First-principles data

Q: What does DFT-r2SCAN give for IrNa5O6 [C2/m]?
A: The mean spins with what they induce (Ir) is 1.98 μB.